DFT results

NbPt3 (space group Pm-3m) by HSE06 => electronic DOS in a window of about ±0.4 eV centered on the Fermi energy 0.948 states/eV per atom, highest zone-center phonon frequency of the computed cell 168.0 cm⁻¹